Task: estimate the PBEsol ΔSCF on r2SCAN+rVV10 geometries result for a C atom (in C13H17Hf; bonded to H, 2 C and Hf; one of 8 alike) of the adsorbed product of the step O-H* + Hf(MeCp)2Me(OMe) → O-Hf(MeCp)2Me* + MeOH on (101) face of alpha-cristobalite SiO2 carrying 4.9 hydroxyls per square nanometre as single silanols (coverage 0.61 per nm²) (remark: not checked against measurements; the product may have lower forms).
Answer: core-level C 1s binding-energy shift (relative to C bonded to H, 2 C and Hf in gaseous Hf(MeCp)2Me(OMe), a mean over 4 such atoms) 0.21 eV

Q: What does HSE06 ΔSCF on r2SCAN+rVV10 geometries give for a C atom (bonded to H, 2 C and Hf) of intact adsorbed HfCp(NMe2)3 on hydroxylated monoclinic HfO2(001) surface (7.6 bridging OH/nm²) (coverage 0.95 per nm²) (remark: not checked against measurements; partly dissociated, with a bond stretched by over 18%; at best metastable, as a reacted form is lower)?
A: The C 1s BE shift from gas-phase CpHf(NMe2)3 (reference atom: C bonded to H, 2 C and Hf) is -1.36 eV.

Task: estimate the PBEsol ΔSCF on r2SCAN+rVV10 geometries result for a C atom (bonded to H, 2 C and Mg; one of 10 alike) of intact adsorbed MgCp2 on β-Si3N4(0001) surface with 6.0 OH and 6.0 NH groups per nm² (coverage 0.67 per nm²) (remark: not checked against measurements; the surface is metastable, as it has a lower form).
Answer: C 1s binding energy minus that of C bonded to H, 2 C and Mg in gaseous MgCp2 -1.12 eV

Task: estimate the HSE06 ΔSCF on r2SCAN+rVV10 geometries result for a C atom (in C2H7O3Ti; bonded to 3 H and O; one of 2 alike) of the adsorbed product of the step O-Ti(OMe)3* + H2O → O-Ti(OH)(OMe)2* + MeOH (earlier: Ti(OMe)4 monomer binds at O-H and loses OMe as MeOH) on TiO2(001) (anatase, hydroxylated, terminal OH at 4.7 nm⁻²) (coverage 0.78 per nm²) (remark: not checked against measurements; the real surface's full reconstruction is left out; the product may have lower forms).
Answer: core-level C 1s binding-energy shift (relative to C bonded to 3 H and O in gaseous Ti(OMe)4) -0.34 eV